DFT results

1. FeOPdTe (space group No. 129), ε_[110] = -0.5%, uniaxial: HSE (remark: doubtful: it relaxed to a cell whose proportions differ from the given one's by over 8%) DOS near E<sub>F</sub> (about ±0.2 eV) 0.277 states/eV per atom, near-E<sub>F</sub> spin polarization -1.68 %, highest spin magnetic moment among all atomic sites 3.785 μ_B, strain energy 0.310 meV/atom, tension-positive uniaxial stress -1.183 GPa
2. Sc2RuPt (space group P4/mmm), +2% biaxial strain in the (100) plane: GGA-PBEsol (remark: doubtful) DOS near E<sub>F</sub> (about ±0.2 eV) 0.239 states/eV per atom, avg. Fermi velocity v<sub>F</sub> 5.162 10⁵ m/s
3. VZrTa2Ge2 (space group I4mm): r²SCAN DOS near E<sub>F</sub> (about ±0.2 eV) 0.441 states/eV per atom
4. LaCuP (space group P63/mmc), on the lattice of LaRhP: TM (remark: doubtful: the average over energy may be far from the value at the Fermi level itself, and can even change the other way) DOS near E<sub>F</sub> (about ±0.2 eV) 0.824 states/eV per atom
5. CNP<sub>2</sub>Ta<sub>4</sub> (space group No. 164), keeping the V<sub>4</sub>CP<sub>2</sub>N lattice: HSE12 DOS near E<sub>F</sub> (about ±0.2 eV) 0.283 states/eV per atom
6. L21 Co<sub>2</sub>GaMn, (111) plane strained biaxially by +2%, remaining dimensions unchanged: N12 DOS near E<sub>F</sub> (about ±0.2 eV) 0.577 states/eV per atom, avg. Fermi velocity v<sub>F</sub> 1.809 10⁵ m/s, near-E<sub>F</sub> spin polarization 70.29 %, highest spin magnetic moment among all atomic sites 2.673 μ_B, strain energy 13.04 meV/atom, average in-plane normal stress (+ tensile, − compressive) 9.129 GPa; vs expt.: unstrained Co2GaMn (L21, Fm-3m): ordered moment 3 μB (for Mn)
7. Nb5Mo (space group Cmmm): r²SCAN DOS near E<sub>F</sub> (about ±0.2 eV) 1.216 states/eV per atom
8. YCoAl5 (space group P4/mmm), +3% uniaxial strain along [100], other dimensions held: HSE DOS near E<sub>F</sub> (about ±0.2 eV) 0.231 states/eV per atom, strain energy 9.998 meV/atom, tension-positive uniaxial stress 6.073 GPa
9. AgPtTi (space group No. 107), keeping the TiNiAg lattice: GGA-PBEsol DOS near E<sub>F</sub> (about ±0.2 eV) 0.522 states/eV per atom, avg. Fermi velocity v<sub>F</sub> 3.491 10⁵ m/s
10. GeLaPRh<sub>2</sub> (space group No. 107): r2SCAN+rVV10 DOS near E<sub>F</sub> (about ±0.2 eV) 0.588 states/eV per atom
11. Ge<sub>2</sub>S<sub>2</sub>Se<sub>4</sub>Te (space group No. 5), -3% strain along [010], no Poisson relaxation: rVV10 DOS near E<sub>F</sub> (about ±0.2 eV) 0.219 states/eV per atom, strain energy 6.656 meV/atom, tension-positive uniaxial stress -2.949 GPa
12. CoCu<sub>2</sub>InPd (space group No. 156), keeping the CoPdAu<sub>2</sub>In lattice: r²SCAN DOS near E<sub>F</sub> (about ±0.2 eV) 0.545 states/eV per atom, near-E<sub>F</sub> spin polarization -27.07 %, highest spin magnetic moment among all atomic sites 2.131 μ_B
13. Se<sub>3</sub>Ta<sub>2</sub> (space group No. 11), -2% biaxial strain parallel to (010): r2SCAN+SOC DOS near E<sub>F</sub> (about ±0.2 eV) 0.363 states/eV per atom, strain energy 8.035 meV/atom, average in-plane normal stress (+ tensile, − compressive) -3.304 GPa
14. MoP<sub>2</sub>V (space group No. 44): optB88-vdW DOS near E<sub>F</sub> (about ±0.2 eV) 0.563 states/eV per atom, avg. Fermi velocity v<sub>F</sub> 3.489 10⁵ m/s
15. Lu<sub>2</sub>Mg<sub>2</sub>Zr (space group No. 139): GGA-PBEsol DOS near E<sub>F</sub> (about ±0.2 eV) 0.848 states/eV per atom, shear modulus (VRH average) 33.71 GPa, VRH Young's modulus 83.04 GPa, c<sub>11</sub> 99.41 GPa, c<sub>12</sub> 17.29 GPa, c<sub>13</sub> 39.33 GPa
16. InPtZr (space group No. 189): SOGGA DOS near E<sub>F</sub> (about ±0.2 eV) 0.310 states/eV per atom, shear modulus (VRH average) 69.28 GPa, VRH Young's modulus 181.8 GPa, c<sub>11</sub> 262.9 GPa, c<sub>12</sub> 117.3 GPa, c<sub>13</sub> 129.2 GPa